Simulation summary

Task: estimate the PBEsol result for Si substituting for Ni at the coincidence interface of NiAl(110) with N-terminated wurtzite AlN(000-1) (one solute atom per 0.93 nm², matched at 8:11 surface cells, rotated by 12.4°, AlN strained by 3.7% and -2.7%) (remark: the same calculation in r2SCAN missed its lab check; an idealized interface, with no sites tried inside the AlN; the conductor would break within itself first).
Answer: Rice-Wang strengthening energy per solute atom (positive = strengthening, negative = embrittling), solute remaining on the NiAl surface -0.30 eV

Q: What does r2SCAN give for Ru-segregated Rh(111)/wz-AlN(0001̄) coincidence interface, N-terminated (1 solute per 0.75 nm², 4:3 surface unit cell match, twist angle 30°, AlN strain -0.1% and -0.1%) (remark: this method missed its lab check; an idealized interface, with no sites tried inside the AlN; includes a transfer of charge that parted faces wouldn't have)?
A: The Rice-Wang strengthening energy per solute atom (positive = strengthening, negative = embrittling), solute remaining on the AlN surface is 0.56 eV and the ΔW_sep/A, solute on the AlN fracture surface is 0.12 J/m^2.

Q: What does PBEsol give for Ir segregant at the N-terminated Cu(111)/TiN(111) coincidence interface (1 solute per 0.66 nm², 4:3 surface unit cell match, twist angle 30°, TiN strain -2.4% and -2.4%) (remark: the same calculation in r2SCAN missed its lab check; an idealized interface, with no sites tried inside the TiN)?
A: The Rice-Wang strengthening energy per solute atom (positive = strengthening, negative = embrittling), solute remaining on the TiN surface is 1.33 eV.

Q: What does RPBE give for Pd at the Σ11 (113)[11̄0] symmetric tilt grain boundary of fcc Rh (one segregated atom for every 0.84 nm² of boundary) (remark: only its sign in r2SCAN was checked against measurements)?
A: The ΔW_sep per solute atom (Rice-Wang), solute at the most stable site of either fracture surface, negative for embrittlement is -0.48 eV.

Task: estimate the PBEsol result for Cl substituting for Al at the coincidence interface of Al₃Sc(111) with N-terminated wurtzite AlN(0001̄) (1 solute per 1.16 nm², 4:13 surface unit cell match, twist angle 13.9°, AlN strain 3.2% and 3.2%) (remark: the same calculation in r2SCAN missed its lab check; an idealized interface, with no sites tried inside the AlN; the conductor would break within itself first; the fracture surfaces are metastable; includes a transfer of charge that parted faces wouldn't have).
Answer: Rice-Wang strengthening energy per solute atom (positive = strengthening, negative = embrittling), solute remaining on the AlN surface -0.59 eV

Q: What does r2SCAN give for Cu (fcc) sigma-9 (114)[11̄0] symmetric tilt boundary containing Bi (one segregated atom for every 1.08 nm² of boundary) (remark: only its sign was checked against measurements)?
A: The Δ(2γ_int) per solute atom in the Rice-Wang model, solute in the as-cleaved position (negative = embrittling) is -1.42 eV and the ΔW_sep per unit area, no solute redistribution after cleavage is -0.21 J/m^2.

Task: estimate the PBEsol result for As at the Σ7 symmetric tilt grain boundary with [0001] tilt axis and (213̄0) boundary plane in hcp Ru (one segregated atom for every 0.61 nm² of boundary) (remark: only its sign in r2SCAN was checked against measurements; the host has moments that may be an artifact).
Answer: ΔW_sep per solute atom (Rice-Wang), solute at the most stable site of either fracture surface, negative for embrittlement -1.71 eV

Task: estimate the RPBE result for Mg segregant at the N-terminated Mo(110)/WC-type TaN(0001) coincidence interface (1 solute per 1.05 nm², 15:14 surface unit cell match, twist angle 0.4°, TaN strain 1.4% and -0.7%) (remark: the same calculation in r2SCAN missed its lab check; an idealized interface, with no sites tried inside the TaN; the fracture surfaces are metastable).
Answer: Rice-Wang strengthening energy per solute atom (positive = strengthening, negative = embrittling), solute remaining on the TaN surface -1.61 eV

Task: estimate the r2SCAN result for Zr segregated to the coincidence interface between Ru(0001) and Ta-terminated TaN(0001) in the WC structure (1 solute per 1.01 nm², 16:13 surface unit cell match, twist angle 13.9°, TaN strain 2.2% and 2.2%) (remark: this method missed its lab check; an idealized interface, with no sites tried inside the TaN; the host has moments that may be an artifact; the conductor would break within itself first).
Answer: Rice-Wang change in work of separation per solute atom, solute on the Ru fracture surface (negative if embrittling) -1.24 eV and ΔW_sep per unit area, solute staying with the Ru slab on separation -0.20 J/m^2

Q: What does r2SCAN give for Bi at the Σ13 (431) symmetric tilt grain boundary about [1̄11] in bcc Mo (one segregated atom for every 1.01 nm² of boundary) (remark: only its sign was checked against measurements)?
A: The ΔW_sep per solute atom (Rice-Wang), solute at the most stable site of either fracture surface, negative for embrittlement is -3.33 eV and the change in the Griffith work of interfacial separation due to the solute (most stable site on either fracture surface) is -0.53 J/m^2.

Q: What does PBEsol give for Ti segregant at the N-terminated Ir(111)/TiN(111) coincidence interface (1 solute per 1.02 nm², 16:13 surface unit cell match, twist angle 13.9°, TiN strain 0.8% and 0.8%) (remark: the same calculation in r2SCAN missed its lab check; an idealized interface, with no sites tried inside the TiN)?
A: The Rice-Wang change in work of separation per solute atom, solute on the Ir fracture surface (negative if embrittling) is 0.69 eV.

Task: estimate the r2SCAN result for Al at the coincidence interface of Cu(111) with O-terminated α-Al2O3(0001) (one solute atom per 0.72 nm², matched at 13:4 surface cells, rotated by 13.9°, Al2O3 strained by -4.2% and -4.2%) (remark: this method missed its lab check; an idealized interface, with no sites tried inside the Al2O3; a lower, rearranged form isn't counted; the host has moments that may be an artifact; the fracture surfaces are metastable; the conductor would break within itself first; the bare oxygen-rich face may have a lower form).
Answer: Rice-Wang change in work of separation per solute atom, solute on the Cu fracture surface (negative if embrittling) 4.14 eV and ΔW_sep per unit area, solute staying with the Cu slab on separation 0.92 J/m^2

Task: estimate the r2SCAN result for solute Ge at the Mo(110)/bcc-Ta(110) CSL heterointerface (1 solute per 0.63 nm², 9:8 surface unit cell match, twist angle 19.5°, Ta strain 1.1% and 1.1%) (remark: this method missed its lab check; an idealized interface, with no sites tried inside the Ta; an atom of the conductor has entered the other material).
Answer: Rice-Wang change in work of separation per solute atom, solute on the Mo fracture surface (negative if embrittling) -1.40 eV and ΔW_sep per unit area, solute staying with the Mo slab on separation -0.36 J/m^2

Q: What does PBEsol give for Mn replacing Al at the θ-CuAl₂(001)/WC-type TaN(0001) coincidence interface (Al-terminated CuAl₂, Ta-terminated TaN) (1 solute per 1.08 nm², 3:15 surface unit cell match, twist angle 15°, TaN strain 0.1% and -3.7%) (remark: the same calculation in r2SCAN missed its lab check; an idealized interface, with no sites tried inside the TaN; the fracture surfaces are metastable; the conductor would break within itself first)?
A: The Rice-Wang strengthening energy per solute atom (positive = strengthening, negative = embrittling), solute remaining on the TaN surface is 0.81 eV.

Task: estimate the PBEsol result for interstitial O at the coincidence interface of C54 TiSi2(001) with Ta-terminated WC-type TaN(0001) (1 solute per 1.38 nm², 7:19 surface-cell coincidence, twist 4.2°, TaN strain -1.2% and -1.8%, axes set so that a < b < c) (remark: the same calculation in r2SCAN missed its lab check; an idealized interface, with no sites tried inside the TaN; may depend strongly on the coverage; the conductor would break within itself first).
Answer: Rice-Wang strengthening energy per solute atom (positive = strengthening, negative = embrittling), solute remaining on the TiSi₂ surface -0.36 eV

Q: What does RPBE give for Mo substituting for Si at the (114)[1-10] symmetric tilt grain boundary in C11b WSi2 (one solute atom per 0.82 nm²) (remark: not checked against measurements; the fracture surfaces are metastable)?
A: The Δ(2γ_int) per solute atom in the Rice-Wang model, solute in the as-cleaved position (negative = embrittling) is 0.75 eV.

Task: estimate the r2SCAN result for Mn substituting for Si at the coincidence interface of tetragonal WSi2(110) with Si-terminated 3C-SiC(111) (one solute atom per 0.71 nm², matched at 4:9 surface cells, rotated by 0.2°, SiC strained by -1.7% and -2.5%) (remark: this method missed its lab check; an idealized interface, with no sites tried inside the SiC; may not be fully relaxed; includes a transfer of charge that parted faces wouldn't have).
Answer: Rice-Wang strengthening energy per solute atom (positive = strengthening, negative = embrittling), solute remaining on the SiC surface 0.93 eV and ΔW_sep/A, solute on the SiC fracture surface 0.21 J/m^2

Task: estimate the PBEsol result for Pd at the Mo(110)/β-Si₃N₄(0001) coincidence interface (1 solute per 1.05 nm², 15:2 surface unit cell match, twist angle 19.5°, Si₃N₄ strain 3.6% and 1.5%) (remark: the same calculation in r2SCAN missed its lab check; an idealized interface, with no sites tried inside the Si3N4; the fracture surfaces are metastable; the parted face has a broken bond, near which the guest sits; includes a transfer of charge that parted faces wouldn't have).
Answer: Rice-Wang strengthening energy per solute atom (positive = strengthening, negative = embrittling), solute remaining on the Si₃N₄ surface 0.33 eV

Q: What does r2SCAN give for Ge at the Σ5 (310)[001] symmetric tilt grain boundary in fcc Ir (one solute atom per 0.94 nm²) (remark: only its sign was checked against measurements)?
A: The ΔW_sep per solute atom (Rice-Wang), solute at the most stable site of either fracture surface, negative for embrittlement is -1.81 eV and the change in the Griffith work of interfacial separation due to the solute (most stable site on either fracture surface) is -0.31 J/m^2.

Task: estimate the RPBE result for substitutional W on the Al sublattice at the Σ9 (221)/[11̄0] STGB in CsCl-type NiAl (one segregated atom for every 0.74 nm² of boundary) (remark: not checked against measurements; the cut leaves faces that lie above the crystal's plain ones).
Answer: ΔW_sep per solute atom (Rice-Wang), solute at the most stable site of either fracture surface, negative for embrittlement 0.12 eV

Task: estimate the PBEsol result for W at the coincidence interface of Ir(111) with N-terminated wurtzite AlN(000-1) (one solute atom per 0.77 nm², matched at 4:3 surface cells, rotated by 30°, AlN strained by 1% and 1%) (remark: the same calculation in r2SCAN missed its lab check; an idealized interface, with no sites tried inside the AlN; the fracture surfaces are metastable; includes a transfer of charge that parted faces wouldn't have).
Answer: Rice-Wang strengthening energy per solute atom (positive = strengthening, negative = embrittling), solute remaining on the AlN surface -1.07 eV

Task: estimate the RPBE result for Sb-segregated Mo(110)/TiN(001) coincidence interface (1 solute per 0.84 nm², 12:10 surface unit cell match, twist angle 26.2°, TiN strain -1.9% and -4.1%) (remark: the same calculation in r2SCAN missed its lab check; an idealized interface, with no sites tried inside the TiN; the fracture surfaces are metastable).
Answer: Rice-Wang change in work of separation per solute atom, solute on the Mo fracture surface (negative if embrittling) -2.36 eV

Task: estimate the PBEsol result for a W_Al substitutional defect at the Σ7 (321)[1̄11] symmetric tilt GB in RuAl (CsCl type) (one segregated atom for every 1.00 nm² of boundary) (remark: not checked against measurements).
Answer: ΔW_sep per solute atom (Rice-Wang), solute at the most stable site of either fracture surface, negative for embrittlement -0.19 eV

Task: estimate the r2SCAN result for Ti substituting for Ru at the coincidence interface of RuAl(110) with N-terminated TiN(111) (one solute atom per 1.64 nm², matched at 13:21 surface cells, rotated by 11.3°, TiN strained by 1.7% and -1.2%) (remark: this method missed its lab check; an idealized interface, with no sites tried inside the TiN; the host has moments that may be an artifact).
Answer: Rice-Wang strengthening energy per solute atom (positive = strengthening, negative = embrittling), solute remaining on the TiN surface -0.89 eV and ΔW_sep/A, solute on the TiN fracture surface -0.09 J/m^2